compound & symmetry & system & method & result \\
\hline
CGeHf6Si2Ta2 & C2 & - & DFT-PBEsol & bulk modulus 172 GPa \\
(110)-oriented Heusler AlCo2Ti surface & - & 6.1 Å film & DFT-r2SCAN & mean distance to the nearest neighbour 2.455 Å; distance between the film's outermost nuclei 4.135 Å; shortest distance between two atoms 2.430 Å \\
RbBi2Br7 & P-1 & (100) surface, 14.7 Å film & DFT (LDA) & calculated band gap 2.18 eV \\
(10-10)-oriented Mg3Rh4V surface & R-3m & 5.0 Å film & rev-vdW-DF2 & work function 3.97 eV \\